DFT results

bare Ru(0001), tetrakis(tert-butoxo)hafnium adsorbed on a full inhibitor layer of aniline (bound by aniline → C6H6N* + ½ H2; 1.9 per nm²), less one molecule per cell,, 1.57 nm² cell
functional: r2SCAN+rVV10
d(O_ads–Ru_surf), shortest: 2.16 Å
d(Hf_ads–Ru_surf), shortest: 2.93 Å
Hf height of the precursor above the pristine layer's top heavy atom: 0.7 Å
total Bader charge of the adsorbed molecule: -0.13 e